| crystal | symmetry | case | theory | strain normal to the (0001) plane [%] |
|---|---|---|---|---|
| PdMnSbBi | P3m1, no. 156 | ε_biax = -1.5% in the (0001) plane | DFT-PBEsol | 1.738 |
| Cd2SeTe | R3m, no. 160 | ε_biax = +1.5% in the (0001) plane | DFT-PBE | -1.177 |
| zinc monoxide | - | ε_biax = -1.5% in the (0001) plane | DFT-PBEsol | 1.509 |
| SnZrNb2S8 | P3m1, no. 156 | ε_biax = +0.8% in the (0001) plane | PBE+D3(BJ) | -0.369 |
| 1T-tantalum(IV) selenide | - | ε_biax = +2% in the (0001) plane | rev-vdW-DF2 | -1.180 |
| PdNiGe | P3m1 | -1.6% biaxial strain in the (0001) plane | DFT-PBE | 3.975 |
| CdZnO2 | R3m, no. 160 | ε_biax = -0.5% in the (0001) plane | DFT-PBEsol | 0.446 |
| rhombohedral LaAlO3 | R-3c | -1% biaxial strain in the (0001) plane | DFT-PBEsol | 0.489 |